Calculated properties

Within r2SCAN on HSE06 geometries, Al on Hf's site next to N on O's site in HfO2 (Pca21) (charge +1, spin 1/2, on the O site with 3 Hf at a mean 2.10 Å, about C1 symmetry, nucleus: Hf with 7 O at 2.05 to 2.27 Å, 3.06 Å from the atom with the most spin) (remark: the electron may be partly the host's own) is found to have a Voronoi spin population of the atom of 0.009 electrons.